When the reaction (CH3)2NNH2* → N(CH3)2* + NH2* on Ru(0001) precovered with 1.3 PhEt per nm² (1.59 nm² cell, PhEt: ethylbenzene) is calculated with harmonic transition-state theory on rev-vdW-DF2 (remark: this method missed its lab check on clean surfaces' barriers; any barrier to entering the layer is left out; may be too fast, as any rise to the separated fragments isn't counted), the base-10 logarithm of the reaction probability per incident gas molecule at 300 °C, if not blocked by the layer is 0.0.
When HCOOH(ads) → HCO(ads) + OH(ads) on Ir(111) at an acac precoverage of 1.9 nm⁻² (1.61 nm² cell, acac: acetylacetonate) is calculated with harmonic transition-state theory on RPBE//rev-vdW-DF2 (remark: any barrier to entering the layer is left out), the base-10 logarithm of the reaction probability per incident gas molecule at 300 °C, if not blocked by the layer is -10.3.
We ran harmonic transition-state theory on rev-vdW-DF2 on the reaction Rh(C2H4)2(Cp)* → Rh(cyclo[CCHCHCHCH])(C2H4)2* + H* on Rh(211) precovered with 11.2 H per nm² (1.78 nm² cell) (remark: this method missed its lab check on clean surfaces' barriers; may be too fast, as any rise to the separated fragments isn't counted) and found that its base-10 logarithm of the reaction probability per incident gas molecule at 300 °C, if not blocked by the layer is 0.0.